Computed values

| Crystal | Symmetry | Functional | Average DOS within approximately ±0.2 eV of the Fermi level [states/eV per atom] | Spin polarisation near the Fermi level [%] | Maximum local spin moment [μB] |
|---|---|---|---|---|---|
| AuCo3Ca2 | R-3m, rhombohedral | PBEsol | 0.826 | -55.27 | 1.391 |